DFT results

pyridine adsorbed on diamond(111), with one H on each top C atom, coverage 1.14 per nm², intact
functional: r²SCAN+rVV10
shortest nonbonded distance from C of the adsorbed species to H of the substrate surface: 2.91 angstrom

CO adsorbed on AlN(10-10), with one OH on each top Al and one H on each top N, coverage 1.08 per nm², intact
functional: r²SCAN+rVV10
remark: the surface is metastable, as it has a lower form
shortest nonbonded distance from C of the adsorbed species to H of the substrate surface: 2.62 angstrom
largest C-O bond length change upon adsorption: 0.000 angstrom